Calculated properties

Calculations on CHCHO* → HCO* + CH* on Co(0001) with rev-vdW-DF2 (remark: this method missed its lab check) yield a forward activation barrier from the adsorbed reactant of 0.69 eV.